Calculated properties

Ag3AsO4 (space group P-43n, #218), Se substituting for As, substitution level 1/4 | AM05 | density of states within about 0.4 eV of the Fermi level 0.051 states/eV per atom